DFT results

When monoclinic CF2OS [P2_1/c] is calculated with rVV10, the lowest optical phonon at the zone centre (negative if imaginary) is 34.83 cm⁻¹. When tetragonal Ga7N5P2 [I-4m2] is calculated with PET-MAD-S 1.6 (machine-learned potential), the lowest optical phonon at the zone centre (negative if imaginary) is 68.93 cm⁻¹. We ran PBEsol on tetragonal Ga2AlAs3 [I-4m2] and found that its lowest optical phonon at the zone centre (negative if imaginary) is 71.70 cm⁻¹. When rhombohedral Ta7Ni6 [R-3m] is calculated with EAM (force field), the lowest optical phonon at the zone centre (negative if imaginary) is 31.92 cm⁻¹.